{"compound": "Ti3AuN", "space_group": "Pm-3m", "system": "(210) surface", "method": "GGA-PBEsol", "work function Φ [eV]": 3.7}
{"compound": "KNa2GdBr6", "space_group": "R3", "method": "HSE", "computed minimum direct energy gap [eV]": 5.55, "computed E_g (with SOC) [eV]": 5.24}
{"compound": "MgZn2N2", "space_group": "P-3m1", "method": "r²SCAN", "modulus of elasticity in shear [GPa]": 66, "modulus of elasticity [GPa]": 172}
{"compound": "Hg4CdS5", "space_group": "P3m1", "system": "(11-20) surface", "method": "r2SCAN+rVV10", "surface formation energy [J/m²]": 0.3}
{"compound": "BaMg2Sb2", "space_group": "P-3m1", "method": "r2SCAN+rVV10", "computed band gap E_g [eV]": 1.2}
{"compound": "Al2Te3", "space_group": "R-3c", "method": "r2SCAN+rVV10", "modulus of elasticity in shear [GPa]": 29, "modulus of elasticity [GPa]": 76}
{"compound": "LiZn2AlSe4", "space_group": "I-42m", "method": "r2SCAN+rVV10", "elongation of the equilibrium crystal habit": 1.04, "flatness of the equilibrium crystal habit": 1, "percentage of total facet area from the dominant form in the equilibrium morphology [%]": 43, "weighted surface energy of the Wulff shape [J/m²]": 0.62, "formation energy ΔE_f for a 5 nm crystallite [eV/atom]": -0.921, "equilibrium morphology sphericity": 0.937}
{"compound": "ordered ZnTe0.5Se0.5", "space_group": "P-4m2", "system": "Li_Zn center", "method": "the study of a defect (r2SCAN+rVV10, against HSE06's band edges)", "defect formation energy at mid-gap under the most favorable growth conditions [eV]": 0.05}